DFT results

| Formula | Space group | System | Functional | Remark | Theoretical E_LUMO − E_HOMO [eV] | Maximum local spin moment [Bohr magnetons] |
|---|---|---|---|---|---|---|
| rubidium silver iron fluoride (Rb2AgFeF6) | Fm-3m | mercury atom occupying a silver lattice site, 1 in 4 | DFT-HSE06 | not the ground state | 1.020 | 4.324 |